First-principles data

## ordered Sc₂RuIn₀.₅Al₀.₅ (space group Pmmm, No. 47)
LAK results
density of states within about 0.2 eV of the Fermi level: 0.321 states/eV per atom